Calculated properties

NaTl2Rh3O8 in R3m by r²SCAN => mean Na Bader volume 9.0 Å^3, mean Tl Bader volume 20.6 Å^3, mean Rh Bader volume 12.0 Å^3, mean O Bader volume 12.3 Å^3
rhombohedral Sc$_4$Co$_2$Rh in R$\bar{3}$m, rhombohedral by r²SCAN => mean Sc Bader volume 12.1 Å^3, mean Co Bader volume 25.5 Å^3, mean Rh Bader volume 23.4 Å^3
tetragonal Mn$_2$Fe$_2$NiIrGa$_2$ in P$\bar{4}$m2, tetragonal by r²SCAN => mean Mn Bader volume 10.5 Å^3, mean Fe Bader volume 11.7 Å^3, mean Ni Bader volume 12.7 Å^3, mean Ir Bader volume 19.8 Å^3, mean Ga Bader volume 12.1 Å^3
C28H22Cl4O4 in P-1 by r2SCAN+rVV10 => mean C Bader volume 9.1 Å^3, mean H Bader volume 5.8 Å^3, mean O Bader volume 15.5 Å^3, mean Cl Bader volume 29.4 Å^3
CaHf4Rh5 in P4/mmm by r²SCAN => mean Ca Bader volume 13.9 Å^3, mean Hf Bader volume 13.1 Å^3, mean Rh Bader volume 22.8 Å^3
orthorhombic SrIr$_2$Si$_2$ in Fddd, orthorhombic by r²SCAN => mean Sr Bader volume 18.0 Å^3, mean Ir Bader volume 26.5 Å^3, mean Si Bader volume 12.7 Å^3
tetragonal YNiIrGe$_2$ in I$\bar{4}$m2, tetragonal by r²SCAN => mean Y Bader volume 15.2 Å^3, mean Ni Bader volume 13.3 Å^3, mean Ir Bader volume 21.6 Å^3, mean Ge Bader volume 17.0 Å^3
rhombohedral TlDySe$_2$ in R$\bar{3}$m, rhombohedral by r2SCAN+rVV10 => mean Tl Bader volume 30.3 Å^3, mean Dy Bader volume 16.5 Å^3, mean Se Bader volume 33.3 Å^3
monoclinic Rb$_3$Y$_2$TiTe$_6$ in C2/m, monoclinic by r2SCAN+rVV10 => mean Rb Bader volume 29.4 Å^3, mean Y Bader volume 16.6 Å^3, mean Ti Bader volume 12.8 Å^3, mean Te Bader volume 48.0 Å^3
Ti2CrIr2AgAl2 in P-4m2 by r²SCAN => mean Ti Bader volume 9.3 Å^3, mean Cr Bader volume 13.4 Å^3, mean Ir Bader volume 26.7 Å^3, mean Ag Bader volume 17.6 Å^3, mean Al Bader volume 6.6 Å^3
tetragonal TaSiSe in P4/nmm, tetragonal by r2SCAN+rVV10 => mean Ta Bader volume 14.3 Å^3, mean Si Bader volume 14.4 Å^3, mean Se Bader volume 26.5 Å^3
Ba2LuWO6 in R-3m by r2SCAN+U => mean Ba Bader volume 22.3 Å^3, mean Lu Bader volume 11.3 Å^3, mean W Bader volume 9.4 Å^3, mean O Bader volume 13.3 Å^3
cubic Rb$_4$NaHg$_3$F$_{12}$ in Im$\bar{3}$m, cubic by r²SCAN => mean Rb Bader volume 26.6 Å^3, mean Na Bader volume 8.0 Å^3, mean Hg Bader volume 16.4 Å^3, mean F Bader volume 16.2 Å^3
orthorhombic ZnSb$_2$O$_3$Cl$_2$ in Pnma, orthorhombic by r2SCAN+rVV10 => mean Zn Bader volume 10.7 Å^3, mean Sb Bader volume 21.3 Å^3, mean O Bader volume 13.7 Å^3, mean Cl Bader volume 28.6 Å^3
C15H13NO3 in P-1 by r2SCAN+rVV10 => mean C Bader volume 9.6 Å^3, mean H Bader volume 6.1 Å^3, mean O Bader volume 15.6 Å^3, mean N Bader volume 12.8 Å^3
hexagonal Am(OH)$_3$ in P6$_3$/m, hexagonal by r²SCAN => mean Am Bader volume 16.5 Å^3, mean O Bader volume 13.6 Å^3, mean H Bader volume 3.1 Å^3
ErCu(TeO3)2Cl in P21/c by r2SCAN+U => mean Er Bader volume 12.3 Å^3, mean Cu Bader volume 10.7 Å^3, mean Te Bader volume 20.4 Å^3, mean Cl Bader volume 32.0 Å^3, mean O Bader volume 14.0 Å^3
orthorhombic Cs$_3$HgBr$_6$ in Cmc2$_1$, orthorhombic by r2SCAN+rVV10 => mean Cs Bader volume 39.6 Å^3, mean Hg Bader volume 22.3 Å^3, mean Br Bader volume 40.5 Å^3
orthorhombic Ca$_3$Pt$_4$Si$_4$ in Immm, orthorhombic by r²SCAN => mean Ca Bader volume 13.3 Å^3, mean Pt Bader volume 28.8 Å^3, mean Si Bader volume 14.6 Å^3
La6Co3Cu in P21/m by r²SCAN => mean La Bader volume 27.8 Å^3, mean Co Bader volume 25.2 Å^3, mean Cu Bader volume 29.4 Å^3
trigonal Ti$_3$TaIn$_2$ in P$\bar{3}$m1, trigonal by r²SCAN => mean Ti Bader volume 12.5 Å^3, mean Ta Bader volume 24.1 Å^3, mean In Bader volume 24.1 Å^3
triclinic BC$_{20}$BrF$_{14}$ in P$\bar{1}$, triclinic by r2SCAN+rVV10 => mean B Bader volume 3.2 Å^3, mean C Bader volume 8.8 Å^3, mean Br Bader volume 36.1 Å^3, mean F Bader volume 15.2 Å^3
hexagonal ZrTiSnC in P6$_3$mc, hexagonal by r²SCAN => mean Zr Bader volume 14.0 Å^3, mean Ti Bader volume 10.1 Å^3, mean Sn Bader volume 27.4 Å^3, mean C Bader volume 14.4 Å^3
La2CuZn in P4/mmm by r²SCAN => mean La Bader volume 24.9 Å^3, mean Cu Bader volume 24.9 Å^3, mean Zn Bader volume 26.8 Å^3
Sc5Ni4Ru in P4/mmm by r²SCAN => mean Sc Bader volume 10.7 Å^3, mean Ni Bader volume 20.3 Å^3, mean Ru Bader volume 22.8 Å^3
hexagonal La$_7$Ga$_3$ in P6$_3$mc, hexagonal by r²SCAN => mean La Bader volume 31.7 Å^3, mean Ga Bader volume 35.5 Å^3
tetragonal Sr$_2$AuAl$_7$ in P4mm, tetragonal by r²SCAN => mean Sr Bader volume 19.1 Å^3, mean Au Bader volume 37.0 Å^3, mean Al Bader volume 20.2 Å^3
monoclinic ScCu$_2$Zn$_2$ in P2$_1$/m, monoclinic by r²SCAN => mean Sc Bader volume 11.6 Å^3, mean Cu Bader volume 16.2 Å^3, mean Zn Bader volume 16.3 Å^3
monoclinic Ba$_4$Ge$_5$Si$_2$ in P2/m, monoclinic by r²SCAN => mean Ba Bader volume 28.3 Å^3, mean Ge Bader volume 29.3 Å^3, mean Si Bader volume 25.5 Å^3
monoclinic Pd$_8$Bi$_3$Te in Cm, monoclinic by r²SCAN => mean Pd Bader volume 18.8 Å^3, mean Bi Bader volume 23.0 Å^3, mean Te Bader volume 22.6 Å^3
NdIrGe2 in Immm by r²SCAN => mean Nd Bader volume 19.1 Å^3, mean Ir Bader volume 22.8 Å^3, mean Ge Bader volume 18.8 Å^3
Rb2TlPuSe4 in P2/m by r2SCAN+rVV10 => mean Rb Bader volume 28.8 Å^3, mean Tl Bader volume 24.4 Å^3, mean Pu Bader volume 21.0 Å^3, mean Se Bader volume 36.9 Å^3